First-principles data

With r2SCAN meta-GGA, we obtain for Hf6Co5 (space group Immm) an E_form of -0.28 eV per atom.